According to r²SCAN, Sr3Mg5Zn6 (Immm) has a formation enthalpy of -0.16 eV/atom.

At the r2SCAN+rVV10 level, orthorhombic ordered Rb$_{0.2}$K$_{0.8}$At (Immm, orthorhombic) shows a formation enthalpy of -1.49 eV/atom.

At the r²SCAN level, monoclinic FrO$_8$P$_2$Ta (C2/m, monoclinic) shows a formation enthalpy of -2.67 eV/atom.

At the r2SCAN+rVV10 level, triclinic Cl$_6$CsHPt (P1, triclinic) shows a formation enthalpy of -1.06 eV/atom.

At the r2SCAN+rVV10 level, monoclinic InMgP$_2$Rb (C2/m, monoclinic) shows a formation enthalpy of -0.61 eV/atom.

According to r2SCAN+rVV10, orthorhombic Ba$_3$Bi$_3$In (Cmce, orthorhombic) has a formation enthalpy of -0.99 eV/atom.

According to r²SCAN, tetragonal CuGe$_3$Ni$_{12}$ (P4/mmm, tetragonal) has a formation enthalpy of -0.16 eV/atom.

According to r²SCAN, tetragonal CrNb$_2$W (P4/mmm, tetragonal) has a formation enthalpy of 0.09 eV/atom.

At the r²SCAN level, CaMnGe (P4/nmm) shows a formation enthalpy of -0.62 eV/atom.

At the r²SCAN level, orthorhombic N$_2$SeSr$_4$ (Cmcm, orthorhombic) shows a formation enthalpy of -1.14 eV/atom.

At the r2SCAN+rVV10 level, monoclinic AgBa$_2$Br$_6$Li (P2$_1$/c, monoclinic) shows a formation enthalpy of -1.96 eV/atom.

According to r²SCAN, tetragonal AgAu$_2$Cu$_2$ (P4/mbm, tetragonal) has a formation enthalpy of 0.00 eV/atom.